DFT results

CoZrSbO6 (No. 102) | r²SCAN+U | rms displacement along one axis at 0 K (Co) 0.039 Å | rms displacement along one axis at 0 K (Zr) 0.034 Å | rms displacement along one axis at 0 K (Sb) 0.029 Å | rms displacement along one axis at 0 K (O) 0.054 Å
ZrCu2P2 (P-3m1) | r2SCAN | rms displacement along one axis at 0 K (Zr) 0.037 Å | rms displacement along one axis at 0 K (Cu) 0.046 Å | rms displacement along one axis at 0 K (P) 0.045 Å
SrPtGe3 (No. 107) | r2SCAN | rms displacement along one axis at 0 K (Sr) 0.044 Å | rms displacement along one axis at 0 K (Pt) 0.032 Å | rms displacement along one axis at 0 K (Ge) 0.043 Å
KTbS2 (No. 166) | r²SCAN+rVV10 | rms displacement along one axis at 0 K (K) 0.059 Å | rms displacement along one axis at 0 K (Tb) 0.035 Å | rms displacement along one axis at 0 K (S) 0.051 Å
MgSnN2 (Pna21) | r2SCAN | rms displacement along one axis at 0 K (Mg) 0.050 Å | rms displacement along one axis at 0 K (Sn) 0.032 Å | rms displacement along one axis at 0 K (N) 0.052 Å
potassium nitrate phase IV (No. 62) | r2SCAN | rms displacement along one axis at 0 K (K) 0.064 Å | rms displacement along one axis at 0 K (N) 0.061 Å | rms displacement along one axis at 0 K (O) 0.078 Å
Sc4As3Te (No. 65) | r2SCAN | rms displacement along one axis at 0 K (Sc) 0.047 Å | rms displacement along one axis at 0 K (As) 0.039 Å | rms displacement along one axis at 0 K (Te) 0.035 Å
BiNbO4 (P-1) | r2SCAN | rms displacement along one axis at 0 K (Bi) 0.033 Å | rms displacement along one axis at 0 K (Nb) 0.032 Å | rms displacement along one axis at 0 K (O) 0.060 Å